When an In atom (neighbours O at 2.03, 2.12 and 2.16 Å; H at 1.71 Å; nearest metal Zn at 3.03 Å; 1.71 Å from the defect) at an O vacancy holding two H (charge +2; as one H on metal and a hydroxyl; the missing O was bonded to 2 In and 1 Zn; nearest metals In at 2.0 Å, Zn at 2.5 Å, Zn at 2.8 Å, Zn at 3.7 Å and Ga at 4.0 Å) in low-density a-InGaZnO4 (ρ = 4.75 g/cm³) is calculated with HSE06 on r2SCAN geometries (remark: such values missed their lab check, which had only other elements; a learned potential made the glass; includes a lasting rearrangement of the glass), the ¹¹⁵In C_Q is -495 MHz and the asymmetry parameter η of the electric field gradient tensor is 0.08.